r2SCAN+rVV10 predicts that a WSSe/zirconium diselenide van der Waals heterostructure has an interlayer binding energy of 15.9 meV/Å², an interlayer spacing of 3.47 Å and an interface dipole barrier of -0.115 eV.

r2SCAN with HSE06 band edges gives TiAl on In2AsP(001) (remark: this method failed a lab check: a barrier's change between two contacts on one III–V crystal; this method failed a lab check: a barrier's change between two nitrides or other such compounds on Si or Ge) an electron Schottky barrier of -0.227 eV and a hole Schottky barrier of 0.978 eV.

DFT-r2SCAN predicts that a (100)-oriented CoNi3 surface (Pmma) has a WF of 5.02 eV.

r2SCAN+rVV10 predicts that P-4m2 AlInP2(100) [zincblende (110)] on Pnma ScAlO3(100) has a work of separation per unit area of 1.32 J/m², a d_min (film–substrate) of 1.75 Å and a potential step due to the interface dipole of 0.683 eV.

r2SCAN+rVV10 with HSE06 band edges gives Fm-3m xenon(111) with a P6_3/mmc boron nitride (0001) overlayer a valence band offset ΔE_v (positive if lower in Xe) of 1.34 eV and a conduction band offset ΔE_c (positive if lower in Xe) of -0.111 eV.

r2SCAN+rVV10 predicts that a film of P4_2/mnm V8N(100) on Fd-3m germanium(100) (remark: this method failed a lab check: work of separation) has a work of separation per unit area of 3.46 J/m².

r2SCAN+rVV10 predicts that a film of P4_2/mnm tin dioxide (100) on F-43m gallium nitride (100), coincidence cell 2 has a work of separation per unit area of 3.39 J/m², a d_min (film–substrate) of 1.82 Å and a potential step due to the interface dipole of -0.944 eV.

r2SCAN+rVV10 with HSE06 band edges predicts that I-42m copper cadmium germanium selenide (001) with a Fm-3m sodium bromide (100) overlayer has a valence band offset ΔE_v (positive if lower in Cu2CdGeSe4) of -2.04 eV and a conduction band offset ΔE_c (positive if lower in Cu2CdGeSe4) of 2.47 eV.

r2SCAN+rVV10 with HSE06 band edges gives Fe(110) on MgGa2O4(001) (spinel structure) an electron Schottky barrier of 1.40 eV.

r2SCAN+rVV10 gives a film of Fm-3m barium oxide (100) on Fm-3m rubidium fluoride (100) a work of separation per unit area of 0.713 J/m², a d_min (film–substrate) of 2.79 Å and a potential step due to the interface dipole of 0.720 eV.

r2SCAN+rVV10 predicts that a film of P2/c gadolinium tantalate (010) on R-3m strontium nitride iodide (0001) has a work of separation per unit area of 0.240 J/m², a d_min (film–substrate) of 3.35 Å and a potential step due to the interface dipole of 0.417 eV.

DFT-r2SCAN predicts that Ta8CoSi3 (P4/nnc) has a density ρ of 13.85 g/cm³, a signed distance to the hull of all other phases (positive above) of -11 meV/atom, a cohesive energy of the solid of 7.40 eV/atom and a density of states at the Fermi energy of 0.75 per eV per atom.

r2SCAN+rVV10 with HSE06 band edges gives Pbcm CaNb2O4(100) with a Fm-3m xenon(100) overlayer a valence band offset ΔE_v (positive if lower in CaNb2O4) of -4.90 eV and a conduction band offset ΔE_c (positive if lower in CaNb2O4) of -0.0215 eV.

r2SCAN+rVV10 with HSE06 band edges gives I4/mmm barium orthostannate (001) with a Fm-3m cesium fluoride (100) overlayer a valence band offset ΔE_v (positive if lower in Ba2SnO4) of -2.79 eV and a conduction band offset ΔE_c (positive if lower in Ba2SnO4) of 0.132 eV.

r2SCAN+rVV10 with HSE06 band edges predicts that P-43m copper tantalum sulfide (110) with a Fm-3m rubidium selenide (110) overlayer has a valence band offset ΔE_v (positive if lower in Cu3TaS4) of 0.468 eV and a conduction band offset ΔE_c (positive if lower in Cu3TaS4) of 0.252 eV.

r2SCAN+rVV10 with HSE06 band edges gives Fm-3m zirconium nitride (100)/R-3c aluminum fluoride (10-14) (remark: this method failed a lab check: a barrier's change between two metals on one substrate) an electron Schottky barrier of 2.29 eV and a hole Schottky barrier of 8.45 eV.